DFT results

At the r2SCAN+rVV10 level, triclinic AuIBr₃ [P1] shows an average Bader volume per Au atom of 22.1 Å3, an average Bader volume per I atom of 37.7 Å3 and an average Bader volume per Br atom of 34.4 Å3.